hexagonal BaFeO₃ / r²SCAN+U / PDOS(EF) of barium 5d orbitals per eV per atom of Ba: 0.022 / PDOS(EF) of iron 3d orbitals per eV per atom of Fe: 0.26 / PDOS(EF) of oxygen 2p orbitals per eV per atom of O: 0.24
Mo3Mn (Cmmm) / r²SCAN + spin-orbit coupling / magneto-crystalline anisotropy energy density K_MCA: 0.52 MJ/m³ / magnetocrystalline anisotropy energy: 0.20 meV per magnetic atom